Computed values

| Compound | Symmetry | System | Method | Result |
|---|---|---|---|---|
| hexagonal In2Rh3Y3 | P6_3/mcm, hexagonal | neutral In-on-Rh antisite defect, 32-atom cell | optB88-vdW | density of electronic states g(E) within roughly 0.4 eV on either side of the Fermi level 0.658 states/eV per atom |
| monoclinic AlGaGe2Se2 | P2/m, monoclinic | - | PBEsol+D3(BJ) | average electron effective mass 0.10 mₑ |
| trigonal BaNbO6Rh | P312, trigonal | (11-20) surface, 5.3 Å film | GGA-PBEsol | electron affinity χ 5.34 eV |
| Cd2HgTe3 | Pmn21 | - | Stillinger-Weber (force field) | atomic volume 33.9 Å³ per atom |